PBEsol on r²SCAN+rVV10 geometries gives a free-standing (100) film of 6 cation layers cut from monoclinic (P21/c) HfO2 (with 1 × (O replaced by 2 Cl) on each face per 27 Å² cell) (remark: not checked against measurements) a surface formation energy (mean of both faces, relative to the crystal and free HCl and H2O at 0 K) of 1.08 J/m2, a ΔE vs. bulk m-phase (P21/c) and free HCl and H2O at 0 K of 305.1 meV per cation, an E_sub per substitution of 2 Cl for one O on the pristine slab, using HCl and producing H2O (negative when energetically favoured) of -1.251 eV and an absolute vacuum-level difference between the two surfaces of 0.00 eV. DFT (PBEsol) predicts that In_3 adsorbed on the (2×2) O(hcp)/Ru(0001) surface at 0.25 ML O coverage (lowest-energy structure found, unreacted with the surface) (remark: the same calculation in r2SCAN+rVV10 missed its lab check) has a binding energy per atom relative to isolated adatoms (positive = bound) of 0.15 eV, an energy required to detach a single atom from the cluster onto the bare surface as an isolated adatom of 0.24 eV and a mean adsorption energy per atom relative to free atoms (positive = exothermic) of 3.25 eV.